{"formula": "MoRh", "sg": "Cmmm, #65", "xc": "PBEsol+DMFT", "theoretical bandgap energy [eV]": 0.00, "lab value": "MoRh (phase not stated): band gap = 0 eV (a metal, no gap)"}
{"formula": "Sn3GeSi", "sg": "R3m", "case": "+1.8% shear strain between [1-100] and [0001]", "xc": "BLYP", "theoretical bandgap energy [eV]": 0.00}
{"formula": "ScNbMoGa", "sg": "P4mm", "case": "-0.5% biaxial strain in the (110) plane", "xc": "HISS", "min. optical phonon freq. at Γ (imag. as negative) [cm^-1]": 91.19}
{"formula": "AlOS3W", "sg": "P-1, #2", "xc": "AM05", "E_f [eV per atom]": -0.83}